Simulation summary

Task: estimate the DFT (r2SCAN) result for the (100) surface of NbOsB (space group Pbam).
Answer: surface energy 3.27 J m-2

Task: estimate the DFT (r2SCAN) result for the (100) surface of RuAl3 (space group P4_2/mnm).
Answer: surface energy 1.83 J m-2